First-principles data

| Compound | Case | Theory | Remark | ¹⁷O quadrupolar coupling constant C_Q [MHz] | EFG tensor asymmetry |
|---|---|---|---|---|---|
| melt-quenched amorphous InGaZnO<sub>4</sub> (quench rate 270 K/ps) | O atom (of a hydroxyl; neighbours In at 2.19 Å (which has 6 O), In at 2.19 Å (6 O), In at 2.42 Å (3 O); H at 0.983 Å; 0.98 Å from the defect) at interstitial H (charge -1; as a hydroxyl; nearest metals In at 2.6 Å, In at 2.7 Å, Ga at 2.8 Å, In at 2.8 Å and In at 3.0 Å) | DFT (r2SCAN) | such values missed their lab check; a learned potential made the glass; metals trap two of the electrons, and in HSE06 such forms are almost never as stable as charge +1; includes a lasting rearrangement of the glass | -5.60 | 0.79 |